Simulation summary

Within r2SCAN+rVV10, the etch step (*O)2TiF2 + HCl(g) → (*O)TiClF2 + *OH (HCl breaking the Ti-O back bond; once the site has reacted with 1 HF; Ti in place of the reacting Si atom; the site also has a dative bond to *OH) on α-cristobalite SiO2(101) with 4.9 single silanols per nm² (1.63 nm² cell) (remark: this method missed its lab check on barriers) is found to have a forward barrier from the adsorbed state of 0.47 eV, a relative TS energy (separated reactants = 0) of 0.14 eV and a reverse activation barrier measured from an intermediate state of 0.30 eV.
The etch step CH3Cl(g) → CH3 (on 3 Mo) + Cl (on 3 Mo) (CH3Cl breaking its C-Cl bond) on pristine Mo(110) surface (A = 1.12 nm² per surface cell) was studied in rev-vdW-DF2//r2SCAN+rVV10 (remark: not checked against measurements; its electronic state is in doubt), where its activation energy Ea, referenced to the adsorbed state equals 0.19 eV, its transition-state energy vs. reactants at infinite separation equals -0.52 eV and its reverse activation barrier, Ea,rev equals 2.74 eV.
Within RPBE//r2SCAN+rVV10, the etch step (*N)3Si(NH2) + HF(g) + H2O(g) → (*N)2SiF(NH2) + *NH + H2O(g) (HF breaking the Si-N back bond, with H2O as the proton's relay) on a-Si3N4 (NH2 areal density = 4.3 nm⁻², NH areal density = 4.3 nm⁻²) (scission of the 1.77 Å bond at the Si with starting Si-N bonds of 1.72, 1.75, 1.77 and 1.77 Å, in-plane cell area 1.16 nm²) (remark: r2SCAN+rVV10 missed its lab check on barriers; a lower path may exist; its edge-sharing tetrahedra may be unusually reactive; one patch of a glass that a learned potential made; one site of one small amorphous model; the surface is metastable, as it has a lower form) is found to have a forward barrier from the adsorbed state of 1.78 eV, a relative TS energy (separated reactants = 0) of 1.11 eV and a backward activation energy Ea,b (adsorbed products as reference) of 1.77 eV.
Within rev-vdW-DF2//r2SCAN+rVV10, the reaction Hf(MeCp)2Me(OMe) → Hf(MeCp)2(OMe)* + Me* (Hf(MeCp)2Me(OMe) = methoxo(methyl)bis(methylcyclopentadienyl)hafnium) on amorphous TiO2 surface with an OH density of 4.1 nm⁻² (slab cell with a surface area of 1.46 nm²) (remark: r2SCAN+rVV10 missed its lab check on barriers; a lower path may exist; one patch of a glass that a learned potential made; the saddle covers only part of the step) is found to have an activation energy Ea referenced to the adsorbed state of 0.89 eV and an ETS − E(separated reactants) of -0.43 eV.
Within ωB97M-V//r2SCAN+rVV10, the reaction O-H* + SiCl4 → O-SiCl3* + HCl (first ligand exchange) on hydroxylated alpha-Al2O3 (0001) surface with 15.3 bridging OH groups per square nanometre (lateral cell area of 1.37 nm²) (remark: r2SCAN+rVV10 missed its lab check on barriers) is found to have an Ea (relative to the adsorbed state) of 0.80 eV, a saddle-point energy relative to the separated reactants of 0.31 eV and an overall energy barrier including desorption (largest rise from any state to a later one) of 0.80 eV.
The reaction SiH3* + H* → SiH2* + H2(g) (elimination from an adsorbed fragment; the group's H leaves with the other site's H) at two neighbouring rebonded atoms at a step's foot (Si-SiH3 and Si-H) on otherwise H-covered Si(001)-2×1 with rebonded SB steps (4.73 nm² cell) was studied in HSE06-D3(BJ)//r2SCAN+rVV10 (remark: not checked against measurements), where its Ea equals 3.03 eV and its energy barrier of the reverse surface reaction, from adsorbed products equals 1.86 eV.
Within RPBE//r2SCAN+rVV10, the reaction Cl* + H* → HCl(g) (recombinative desorption) at the two atoms of one dimer (Ge-Cl and Ge-H) on otherwise clean Si(001)-2×1, with its top layer of Ge (2.36 nm² cell) (remark: r2SCAN+rVV10 missed its lab check on barriers) is found to have an Ea of 1.45 eV, an energy barrier of the reverse surface reaction, from adsorbed products of 0.11 eV and an overall energy barrier including desorption (largest rise from any state to a later one) of 1.45 eV.
The reaction O-H* + RuCpEt(CO)2 → O-RuEt(CO)2* + CpH (RuCpEt(CO)2 = dicarbonyl(cyclopentadienyl)(ethyl)ruthenium) on O-terminated TiN(111) with 1 ML O on the sites of the next N layer and H on 1/3 of the O atoms (slab cell with a surface area of 0.93 nm²) was studied in optB88-vdW//r2SCAN+rVV10 (remark: r2SCAN+rVV10 missed its lab check on barriers; from a constrained structure, not a true saddle), where its activation energy Ea referenced to the adsorbed state equals 1.41 eV and its ETS − E(separated reactants) equals 0.39 eV.
The etch step *ZrF4 + *O + HF(g) + H2O(g) → *ZrF4-F + *O-H + H2O(g) (HF splitting its H-F bond over ZrF4 and O, with H2O as the proton's relay) on fluorinated monoclinic ZrO2(-111), with 18.0 F per nm² (at a site with one Zr that starts bonded to O at 1.97, O at 1.99, O at 2.24, F at 2.02, F at 2.07, F at 2.16 and F at 2.36 Å, 1.33 nm² cell) was studied in RPBE//r2SCAN+rVV10 (remark: not checked against measurements; a barrierless path may exist; a better way to the gas may need less; a higher saddle may lie on the way; no saddle was found; the surface is metastable, as it has a lower form), where its ΔE‡ relative to the initial state of the path equals 1.93 eV.
The reaction AlMe3 → AlMe2* + Me* (dissociative adsorption) on bare monoclinic HfO2(-111) (lateral cell size 1.31 nm²) was studied in RPBE//r2SCAN+rVV10 (remark: r2SCAN+rVV10 missed its lab check on barriers), where its forward barrier from the adsorbed state equals 0.78 eV, its relative energy of the TS (separated reactants = 0) equals -0.08 eV and its activation energy of the backward reaction equals 0.23 eV.
Within HSE06-D3(BJ)//r2SCAN+rVV10 with a CCSD(T) cluster correction, the etch step (*Ge)(*GeH)2GeH + H2(g) → (*Ge)(*GeH)GeH2 + *GeH2 (H2 breaking the Ge-Ge chain bond) on Ge(110), with one H on each top Ge atom (1.36 nm² cell) (remark: r2SCAN+rVV10 missed its lab check on barriers) is found to have a forward barrier from the adsorbed state of 3.16 eV, a relative TS energy (separated reactants = 0) of 3.12 eV and a reverse activation barrier of 2.21 eV.
The reaction Mo(C6H6)2 → C12H11Mo* + H* (by C-H scission) at a full inhibitor layer of (dimethylamino)trimethylsilane (bound by SiMe3(NMe2) → SiC5H14N* + ½ H2; 2.0 per nm²) on pristine W(110) (slab cell with a surface area of 1.48 nm²) was studied in rev-vdW-DF2//r2SCAN+rVV10 (remark: not checked against measurements; the inhibitors move aside, over an unknown barrier), where its activation energy Ea referenced to the adsorbed state equals 1.78 eV.